formula, symmetry, method, result
Bi2CdO4, C2/m, r2SCAN+rVV10, formation enthalpy -1.25 eV per atom
Ag4CrF7, P21, r²SCAN, atomic volume 14.0 Å3/atom